* Al (Fm-3m), decohesion at a (111) layer of chromium atoms substituting for aluminum, Γ_Cr = 3.63 nm⁻² (1 per 4 primitive 2D cells), cell charge q = 0, cleaved between atomic planes spaced by 2.30 Å: r²SCAN (remark: not checked against measurements) change in the rigid work of separation per Cr atom (from the pure crystal's) 0.19 eV, peak traction (in rigid separation) 14.6 GPa, relative change in the peak traction (from the pure crystal's) 7.2 %